Simulation summary

With r2SCAN, we obtain for In5AlAs4Sb2 [Pmm2] (+5.4% shear strain between [010] and [100]) a strain energy per atom of 5.129 meV atom⁻¹ and a shearing stress of 1.028 GPa.

With PET-OMAD-S (machine-learned potential), we obtain for MnP-type NiGe (-1.5% strain along the [001] axis, no transverse cell relaxation) a strain energy per atom of 1.710 meV atom⁻¹ and a uniaxial tensile stress (negative in compression) of -2.796 GPa.